| Compound | Symmetry | System | Theory | Remark | Result |
|---|---|---|---|---|---|
| surface reaction cyclo[CCHCHCCHCH](a) → CHCHCCHCHC(a) on the W(110) facet | - | - | rev-vdW-DF2 | - | TS bond distance of the cleaving C–C bond 2.00 Å; ν$_{imag}$ of the transition state (magnitude, slab frozen) 370 cm-1; q$_{Bader}$(ads) at the TS -2.02 e; zero-point energy contribution to the forward activation barrier -0.08 eV |
| the gas-phase dissociative electron attachment e⁻ + NiH → Ni⁻ + H | - | - | ωB97M-V//ωB97X-D3(BJ) | not checked against measurements; the double hybrid and the other functionals disagree | thermochemical threshold at 0 K 1.91 eV |
| V_O–H complex with a single H in a-InGaZnO$_4$ (quenched at 3 K/ps) | - | total charge +1, r(H–In)₁ = 1.95 Å, r(H–In)₂ = 2.02 Å, r(H···O) = 2.57 Å to the nearest O | r2SCAN | a learned potential made the glass; this method's wavenumbers just missed their lab check | largest harmonic wavenumber of the hydrogen vibrations 1343 cm-1; net charge on H by Bader partitioning -0.50 e |
| P at the Σ13 (510)[001] symmetric tilt grain boundary in bcc Mo | - | interstitial, 3.95 solute atoms per nm² | PBEsol + Landauer transport | the same calculation in r2SCAN missed its lab check on pure metals' clean boundaries; may not be converged | Δγ$_{GB}$ (specific resistance change from the clean GB) 0.308 fΩ m²; specific resistance (resistance × area) 0.868 fΩ m²; R̄ 52.5 %; Landauer–Büttiker conductance per unit area 0.6046 ×10¹⁵ S/m² |
| gas-phase dissociation Pt(cod) → Pt + cod | - | cod: 1,5-cyclooctadiene | PBE0-D3(BJ)//ωB97X-D3(BJ) | not checked against measurements; a ground state's spin is unsure | bond dissociation energy at 0 K 2.52 eV |
| zinc-blende indium phosphide | F$\bar{4}$3m | gallium incorporated on the phosphorus sublattice (GaP), M$_{tot}$ = 3 μ_B at q = +1, M$_{tot}$ = 2 μ_B at q = 0 | HISS | the same atoms are lower as another defect; the spin is unsure; such barriers missed their lab check, and real ones can be far lower | E$_b$ (Marcus), electron capture, q = +1 0.48 eV; hole capture barrier E$_b$ (classical, CCD, initial charge state q = 0) 0.13 eV; Marcus-theory energy barrier to hole capture, initial charge 0 0.07 eV |
| the Σ53 (6-41)[11-2] symmetric tilt grain boundary in CsCl-type RuAl | - | - | RPBE | not checked against measurements | interfacial work of separation 3.04 J m-2 |
| initially bare Cu(110), after adsorbing 8.4 I per nm² | - | removal of one surface atom as CuI2(g), 0.72 nm² cell | rev-vdW-DF2//r2SCAN+rVV10 | not checked against measurements; a rebuilt layer, which a real surface needn't reach; an upper bound | energy of removal at the most favourable site found, using surface ligands where any are needed 1.61 eV |
| gaseous IrCl2Br | - | name: bromodichloroiridium | binary-encounter-Bethe (BEB) theory on Hartree-Fock orbitals with an ωB97M-V threshold | not checked against measurements; Hartree-Fock's electronic state may differ from DFT's | maximum total electron ionization cross section σ$_{max}$ 14.2 Å²; electron energy at which the ionization cross section peaks 73 eV |
| reaction SiF* + H* → HF* + Si* on Mo/Si-terminated tetragonal MoSi2(110) | - | - | harmonic transition-state theory on r2SCAN+rVV10//rev-vdW-DF2 | the same calculation in rev-vdW-DF2 missed its lab check on barriers; a lower path, on which other bonds change too, may exist | log10(k$_f$/s⁻¹) at 200 °C, per site at unit coverages -10.3; log10(k$_f$/s⁻¹) at 300 °C, per site at unit coverages -6.3; log10(k$_f$/s⁻¹) at 400 °C, per site at unit coverages -3.4; base-10 logarithm of the per-site reverse rate constant in s⁻¹ at 300 °C and unit coverages 3.7 |
| H2O adsorbed on fluorinated α-Al2O3(1-102), with 8.2 terminal F and 8.2 bridging F per nm² | - | coverage 0.82 per nm², intact | r2SCAN+rVV10 | the surface is metastable, as it has a lower form; a bond of the surface opens | sum of the net atomic Bader charges over the adsorbate 0.02 e; vacuum-level change caused by the adsorbate -1.69 eV |
| P⁻ + SH channel in DEA to P(SH) in the gas phase | - | - | CCSD(T)//ωB97X-D3(BJ) | not checked against measurements; a ground state's spin is unsure | thermochemical threshold at 0 K 1.91 eV |
| palladium monosilicide (PdSi) | Pnma | Pd-rich by 0.2 at.% | r2SCAN + dilute-defect thermodynamics | this method missed its lab check on diffusion in compounds; a lower path may exist | c-axis effective activation energy for diffusion mediated by Pd vacancies at 300 °C, E$_f$ + E$_m$ 3.91 eV; Q$_{eff}$ ∥ c (300 °C, Pd antisite-vacancy pair, formation + migration) 1.32 eV; Q$_{eff}$ ∥ c (300 °C, Si antisite-vacancy pair, formation + migration) 6.68 eV; Q$_{eff}$ for c-axis diffusion via divacancies at 300 °C, E$_f$ + E$_m$ 2.43 eV |
| BH$_3$ adsorbed on clean Si(100)-(2×2), primitive cell, buckled dimers | - | undissociated, 0.85 molecules/nm² | ωB97M-V//r2SCAN+rVV10 | the same calculation in r2SCAN+rVV10 missed its lab check; partly dissociated, with a bond stretched by over 18%; counts from the monomer, though the vapour can be largely dimers | adsorption energy, defined as E(adsorbate/surface) − E(surface) − E(free adsorbate) -2.07 eV |
| freestanding ZrO$_2$ membrane with (111) faces and 2 cation layers, derived from the cubic Fm-3m polymorph | - | clean surface, symmetry-constrained | one-shot HSE06 on r2SCAN+rVV10 orbitals and geometries | not checked against measurements; keeps its phase only while its symmetry is held | surface energy γ (mean of both faces) 0.94 J m-2; energy with respect to the bulk monoclinic (P21/c) phase 828.1 meV per cation |
| isolated neutral Ne–Te atom pair | - | classical trajectories on the repulsive branch of the lowest potential curve found, Te impinging on stationary Ne, laboratory impact energy | scalar-relativistic r2SCAN | not checked against measurements | stopping cross section due to elastic nuclear collisions at 732 eV 594 eV Å²; stopping cross section due to elastic nuclear collisions at 2197 eV 1090 eV Å²; stopping cross section due to elastic nuclear collisions at 7323 eV 1780 eV Å²; stopping cross section due to elastic nuclear collisions at 21970 eV 2500 eV Å² |
| gaseous Zn(OH)(dmap) | - | name: (1-dimethylamino-2-propoxo)(hydroxo)zinc | ωB97M-V without VV10//ωB97X-D3(BJ) | - | electric dipole moment 3.37 D |
| gas-phase ion-pair formation e⁻ + HfCl(OMe)3 → HfCl(OMe)2⁺ + OCH3⁻ + e⁻ | - | - | r2SCAN-D4//ωB97X-D3(BJ) | not checked against measurements | thermochemical threshold at 0 K 10.08 eV |
| a single Ni adatom on monolayer MoS2 under 1.5% of biaxial tension | - | - | r2SCAN+rVV10 | - | distance to the closest S atom at the transition state for the easiest surface hop 2.02 Å; elevation above the unadsorbed surface's outermost atom at the activated state of the easiest hop 1.02 Å; q$_{Bader}$ at the saddle point of the easiest hop 0.40 e; adatom spin moment magnitude (Hirshfeld) at the lowest-barrier hopping saddle point 0.00 Bohr magnetons |
| indium arsenide (InAs) | F$\bar{4}$3m | glide on (111) with slip vector 1/2[1$\bar{1}$0], shuffle set, 2% biaxial compressive strain in the slip plane | PBEsol on r2SCAN geometries | not checked against measurements | unstable stacking fault energy γ$_{usf}$ with in-plane relaxation also allowed 602 mJ/m² |
| SnO$_2$(110) (rutile, fluorinated, F coverage 9.3 nm⁻²) | - | reaction Sn* + 4 F* → Sn vacancy + SnF4(g) at a top Sn atom (originally bonded to 5 O and 1 F), simulation cell with a 1.29 nm² cross-section parallel to the surface | r2SCAN+rVV10 | not checked against measurements; sensitive to the slab's thickness | ΔE$_{des}$ of the etch product 5.96 eV |
| gallium arsenide (GaAs) | F$\bar{4}$3m | Ga-site Cr in the core of the 90° Ga-core Shockley partial, Burgers vector 1/6⟨112⟩, line along ⟨110⟩, glide plane (111), core structure: glide set, with the double-period reconstruction, one defect per 16.0 Å of line | r2SCAN | - | d$_{NN}$(Cr), bulk, q = -1 2.46 Å; Löwdin atomic charge on Cr in the bulk (q = -1) 0.86 e; Hirshfeld μ(Cr), bulk site, charge state -1 3.57 Bohr magnetons |
| gaseous Ru(EtCp)⁻ | - | triplet, anion of: (ethylcyclopentadienyl)ruthenium | ωB97M-V//ωB97X-D3(BJ) | the singlet is spin-contaminated, so the true gap is probably about twice this; a ground state's spin is unsure | ΔE(triplet → singlet) excluding zero-point energy 0.18 eV |
| monoclinic hafnium oxide | - | interstitial fluorine atom (F$_{\mathrm{i}}$), charge -1, C1 symmetry, atom: the defect's F, with 3 Hf and 6 O as neighbours | RPBE at r2SCAN's lattice | - | Einstein frequency along the stiffest axis (all other atoms fixed) 469 cm-1 |
| F transfer from adsorbed Al(CH$_3$CH(CH$_2$)CH$_3$)2F to the Al-terminated Al$_3$Ta(110) surface to leave adsorbed Al(CH$_3$CH(CH$_2$)CH$_3$)2 | - | - | harmonic transition-state theory on RPBE//rev-vdW-DF2 | - | log₁₀ of the forward rate constant k$_f$ (s⁻¹) at 200 °C 7.2; log₁₀ of the forward rate constant k$_f$ (s⁻¹) at 300 °C 8.3; log₁₀ of the forward rate constant k$_f$ (s⁻¹) at 400 °C 9.1; base-10 logarithm of the per-site reverse rate constant in s⁻¹ at 300 °C and unit coverages 12.8; reactive sticking coefficient at 300 °C (log10) -7.0 |
| atomic Ar (one atom) on free-standing graphene with a single-ring hexavacancy lined by 6 N atoms in place of its rim carbons | - | - | r2SCAN+rVV10 | - | zero-point energy correction at the permeation transition state relative to the free gas 0.024 eV |
| amorphous Si$_2$N$_2$O surface with 1.7 NH$_2$/nm², 3.4 OH/nm² and 3.4 NH/nm² | - | etch step (*N)(*O)2SiF + HF(g) → (*O)2SiF2 + *NH (HF breaking the Si-N back bond, with a neighbouring group of the surface as the proton's relay), at the Si that starts bonded to F at 1.59, O at 1.62, O at 1.62 and N at 1.70 Å, whose 1.70 Å bond breaks, 1.18 nm² cell | r2SCAN+rVV10 | not checked against measurements; one patch of a glass that a learned potential made; one site of one small amorphous model; the surface is metastable, as it has a lower form | initial-state adsorption energy E$_{ad}$ (negative for binding) -0.61 eV |
| LiPd2Sn | Fm-3m | - | TASK | not checked against measurements; the lattice has imaginary phonons at 295 K in one or more functionals | ρλ at constant λ 8.27 ×10⁻¹⁶ Ω m² |
| clean Ru(0001) | - | reaction HfCp2Cl2 → C10H9Cl2Hf* + H* (by C-H scission; HfCp2Cl2 = dichlorobis(cyclopentadienyl)hafnium) at a full inhibitor layer of acetylacetone (enol) (bound by Hacac → C5H7O2* + ½ H2; 2.5 per nm²), surface cell area 1.57 nm², p = 10 Pa | transition-state theory on r2SCAN+rVV10 | not checked against measurements; an unconfirmed saddle; assumes that the H is carried off; the inhibitors move aside, over an unknown barrier; with estimated vibrations | log10 of net reaction events per site per second at 150 °C, disregarding competing reactions -9.3; log10 of net reaction events per site per second at 250 °C, disregarding competing reactions -7.8; log10 of net reaction events per site per second at 350 °C, disregarding competing reactions -6.8 |
| aqueous [Cu(C3H4N2)2(H2O)4]²⁺ | - | octahedral, doublet, ligand bound by 2 ring N, protonated at ring N ×2; ligand, in any protonation state: pyrazole | ωB97M-V/SMD//B3LYP-D4 with no outer waters | - | partial charge on Cu from IAO population analysis 1.41 e; mean intrinsic atomic orbital charge per pyrazole ligand 0.14 e; average IAO charge per water ligand 0.08 e; intrinsic atomic orbital (IAO) charge of the most positive hydrogen 0.441 e; spin population at the Cu center 0.76 |
| C_i at the Al$_3$Sc(111)/Ti(0001) CSL interface | - | 0.87 nm² of interface per solute atom, supercell with 1:4 surface cells, rotation angle 0°, in-plane strains in Ti of -1.6% and -1.6% | r2SCAN | this method missed its lab check; an idealized interface, with no sites tried inside the Ti; a lower, rearranged form isn't counted; the conductor would break within itself first | Rice-Wang strengthening energy per solute atom (positive = strengthening, negative = embrittling), solute remaining on the Ti surface 0.13 eV; ΔW$_{sep}$ (solute on the Ti fracture surface) 0.02 J m-2 |
| gas-phase dissociative ionization e⁻ + Ni(CO)3(SMe2) → Ni(CO)2(SMe2)⁺ + CO + 2 e⁻ | - | - | B2GP-PLYP-D3(BJ)//ωB97X-D3(BJ) | not checked against measurements; the double hybrid and the other functionals disagree | thermochemical threshold at 0 K 10.06 eV |